Simulation summary

Q: What does GGA-PBEsol give for ordered In0.5Ga2.5BP4 (space group R3m, rhombohedral) (fixed InGa5B2As8 cell) (remark: doubtful: the gap is so narrow that the bands may be crossed or inverted)?
A: The computed lowest direct band-gap energy E_dir is 0.018 eV.

Q: What does MS1 give for Zr2PdAl3 (space group R-3m, rhombohedral)?
A: The electronic DOS in a window of about ±0.2 eV centered on the Fermi energy is 0.883 states/eV per atom.

Q: What does PET-OMat-S (machine-learned potential) give for FePdPt2 (space group P4/mmm, tetragonal)?
A: The average volume per atom is 14.8 Å³ per atom.

Task: estimate the optB88-vdW result for Au2CdGeTe4 (space group I-42m) (on the lattice of Au2CdSiTe4).
Answer: electronic DOS in a window of about ±0.2 eV centered on the Fermi energy 0.126 states/eV per atom